Crystal  Space group  Method  Energy above the convex hull of competing phases [meV atom⁻¹]
Na6Te5  Imm2  DFT-r2SCAN  81
Sr4H4I3Br  Pmm2  r2SCAN+rVV10  7